{"formula": "TiAl3-type VPt3", "observed": "VPt3 (phase not stated): ordered moment 1 μB (for V, 1.7 K, atomically ordered)", "xc": "LDA+SOC", "density of electronic states g(E) within roughly 0.2 eV on either side of the Fermi level [states/eV per atom]": 1.022, "largest atomic spin magnetic moment [μ_B]": 0.269, "max. abs. orbital moment on a single atom [μ_B]": 0.037}
{"formula": "ScHf3C2S2", "sg": "P3m1, trigonal", "xc": "optB86b-vdW", "density of electronic states g(E) within roughly 0.2 eV on either side of the Fermi level [states/eV per atom]": 0.339}
{"formula": "TaRhNiMn", "sg": "I-4m2, tetragonal", "xc": "r2SCAN", "remark": "not the ground state", "density of electronic states g(E) within roughly 0.2 eV on either side of the Fermi level [states/eV per atom]": 0.654, "mean Fermi velocity ⟨v_F⟩ [10⁵ m/s]": 3.546, "spin polarization around the Fermi energy [%]": -40.19, "largest atomic spin magnetic moment [μ_B]": 3.671}
{"formula": "La2Ag3Si", "sg": "Pmm2, orthorhombic", "case": "lattice parameters set to La2Pt3Si values", "xc": "r2SCAN", "density of electronic states g(E) within roughly 0.2 eV on either side of the Fermi level [states/eV per atom]": 0.558}
{"formula": "L12 Ag3In", "xc": "MS-PBEl", "density of electronic states g(E) within roughly 0.2 eV on either side of the Fermi level [states/eV per atom]": 0.295, "mean Fermi velocity ⟨v_F⟩ [10⁵ m/s]": 12.39}
{"formula": "Sr2OsGa", "sg": "R3m, rhombohedral", "xc": "HSE06", "density of electronic states g(E) within roughly 0.2 eV on either side of the Fermi level [states/eV per atom]": 0.605}
{"formula": "HfPdAgAl", "sg": "F-43m, cubic", "case": "5 GPa", "xc": "LDA", "density of electronic states g(E) within roughly 0.2 eV on either side of the Fermi level [states/eV per atom]": 0.379, "mean Fermi velocity ⟨v_F⟩ [10⁵ m/s]": 5.306}
{"formula": "ordered In0.25Ga0.75Y", "sg": "P4/mmm, tetragonal", "xc": "MS2", "density of electronic states g(E) within roughly 0.2 eV on either side of the Fermi level [states/eV per atom]": 0.468}
{"formula": "Ti2S", "sg": "P63/mmc", "xc": "optB86b-vdW", "density of electronic states g(E) within roughly 0.2 eV on either side of the Fermi level [states/eV per atom]": 0.705}
{"formula": "ordered K0.5Na0.5SnBi", "sg": "P4mm, tetragonal", "xc": "HSE06", "density of electronic states g(E) within roughly 0.2 eV on either side of the Fermi level [states/eV per atom]": 0.378}
{"formula": "ordered SnSSe0.5Te0.5", "sg": "P3m1, trigonal", "case": "lattice parameters set to Ti2S2SeTe values", "xc": "LDA", "density of electronic states g(E) within roughly 0.2 eV on either side of the Fermi level [states/eV per atom]": 0.317}
{"formula": "tin triphosphide (SnP3)", "sg": "R-3m, rhombohedral", "xc": "r2SCAN+rVV10", "density of electronic states g(E) within roughly 0.2 eV on either side of the Fermi level [states/eV per atom]": 0.211}
{"formula": "Sc2Ni2Si", "sg": "Immm, orthorhombic", "case": "under biaxial strain of -0.75% in the (001) plane", "xc": "HSE12s", "density of electronic states g(E) within roughly 0.2 eV on either side of the Fermi level [states/eV per atom]": 0.500, "E(ε) − E(0) [meV per atom]": 1.422, "mean in-plane stress σ_∥ (positive = tensile) [GPa]": -1.940}
{"formula": "VFe2Ni", "sg": "P4/mmm", "case": "at 2.5 GPa", "xc": "LDA+SOC", "remark": "doubtful", "density of electronic states g(E) within roughly 0.2 eV on either side of the Fermi level [states/eV per atom]": 0.990, "largest atomic spin magnetic moment [μ_B]": 1.536, "max. abs. orbital moment on a single atom [μ_B]": 0.045}
{"formula": "Hf2V3Cr", "sg": "R-3m, rhombohedral", "xc": "r2SCAN", "density of electronic states g(E) within roughly 0.2 eV on either side of the Fermi level [states/eV per atom]": 1.321}
{"formula": "Ni6InSb", "sg": "P-6m2, hexagonal", "xc": "r2SCAN", "density of electronic states g(E) within roughly 0.2 eV on either side of the Fermi level [states/eV per atom]": 0.669}
{"formula": "Rh5Cd", "sg": "P4/mmm, tetragonal", "case": "+2.4% [110] uniaxial strain, lateral dimensions fixed", "xc": "HSE06", "density of electronic states g(E) within roughly 0.2 eV on either side of the Fermi level [states/eV per atom]": 0.865, "E(ε) − E(0) [meV per atom]": 8.636, "uniaxial stress (tension positive) [GPa]": 7.868}
{"formula": "ordered ZrS0.5Se0.5Te", "sg": "P3m1, trigonal", "case": "under biaxial strain of -3% in the (0001) plane", "xc": "HSE06", "density of electronic states g(E) within roughly 0.2 eV on either side of the Fermi level [states/eV per atom]": 0.168}
{"formula": "BaMnGa2Ge", "sg": "P4/mmm, tetragonal", "case": "under biaxial strain of +1.2% in the (100) plane", "xc": "HSE06", "density of electronic states g(E) within roughly 0.2 eV on either side of the Fermi level [states/eV per atom]": 0.305, "E(ε) − E(0) [meV per atom]": 4.168, "mean in-plane stress σ_∥ (positive = tensile) [GPa]": 2.618}
{"formula": "CaIrAs", "sg": "P-6m2", "xc": "rMS-RPBEl", "density of electronic states g(E) within roughly 0.2 eV on either side of the Fermi level [states/eV per atom]": 0.592, "mean Fermi velocity ⟨v_F⟩ [10⁵ m/s]": 5.355}
{"formula": "In2NAs", "sg": "R3m, rhombohedral", "xc": "r2SCAN", "density of electronic states g(E) within roughly 0.2 eV on either side of the Fermi level [states/eV per atom]": 0.160, "mean Fermi velocity ⟨v_F⟩ [10⁵ m/s]": 3.676, "isotropically averaged Drude plasma energy [eV]": 1.902, "basal-plane Drude plasma energy ħω_p [eV]": 2.098, "c-axis Drude plasma frequency [eV]": 1.432, "ρ_0λ averaged over transport directions [10⁻¹⁶ Ω m²]": 59.52}
{"formula": "Sr2IrRhN2", "sg": "Pmmm, orthorhombic", "xc": "HSE06", "density of electronic states g(E) within roughly 0.2 eV on either side of the Fermi level [states/eV per atom]": 0.249}
{"formula": "Fe2Co3Ge", "sg": "P-3m1, trigonal", "case": "-1% [0001] uniaxial strain", "xc": "rev-vdW-DF2", "density of electronic states g(E) within roughly 0.2 eV on either side of the Fermi level [states/eV per atom]": 0.955, "spin polarization around the Fermi energy [%]": -62.99, "largest atomic spin magnetic moment [μ_B]": 2.753}
{"formula": "ordered Hf0.5Zr1.5Hg", "sg": "P4mm, tetragonal", "xc": "MS-B86bl", "density of electronic states g(E) within roughly 0.2 eV on either side of the Fermi level [states/eV per atom]": 0.852}